Simulation summary

Q: What does B3LYP-D4/C-PCM give for the 2nd intermediate in Si-Sn cleavage with HF$_{2}$⁻(aq) as the etching species and the SiH$_{2}$(OH)-SnH$_{3}$ cluster standing in for SiGeSn (3 further explicit waters, etchant at 1 mol/L, associative path; at this point: with the bond broken and a new group on the center)?
A: The r(Si–Sn_leaving) is 4.472 angstrom, the Si–F distance to the incoming group is 1.635 angstrom and the new bond–leaving group bond angle is 169 deg.